Simulation summary

Sc3CoIn2 (P4/mmm), (110) surface, 6.7 Å film / DFT-HSE06 / net spin moment: 0.18 μB/atom
tetragonal CeRuAsO (P4/nmm), (101) slab, 7.2 Å thick / PBEsol+SOC / net spin moment: 0.08 μB/atom
monoclinic NiCu (C2/m), (001) slab, 8.5 Å thick / vdW-DF-cx / net spin moment: 0.15 μB/atom
CrAl$_3$, slab model of the (0001) surface, ~9 Å thick, outermost Al replaced by Ga / DFT-PBEsol / net spin moment: 0.54 μB/atom
Ru5Co3 (P3m1), (11-20) surface, 4.0 Å film / DFT-PBEsol / net spin moment: 0.67 μB/atom
triclinic Fe$_3$Pd$_2$Ni$_2$ (P$\bar{1}$) / HSE03 (remark: doubtful: the cells may be in different spin or electronic states, so their differences needn't come from the stated change) / net spin moment: 1.65 μB/atom
monoclinic TiTaO$_4$ (P2/c), (001) slab, 10.0 Å thick / optB88-vdW / net spin moment: 0.14 μB/atom
rhombohedral AuCrTe$_2$ (R$\bar{3}$m) / DFT (LDA) / net spin moment: 0.76 μB/atom
Fe$_3$SnGe, slab model of the (10$\bar{1}$1) surface, ≈8-Å-thick layer with the outermost Fe substituted by Ru, indices in the ordered crystal's lattice basis / DFT-HSE06 / net spin moment: 1.43 μB/atom
cubic V$_4$SbSe$_8$ (F$\bar{4}$3m), (001) slab, 15.3 Å thick / optPBE-vdW / net spin moment: 0.56 μB/atom
tetragonal MnPt$_8$ (I4/mmm) / DFT-PBEsol / net spin moment: 0.50 μB/atom
clinopyroxene CaFeGe$_2$O$_6$ / DFT-PBEsol / net spin moment: 0.40 μB/atom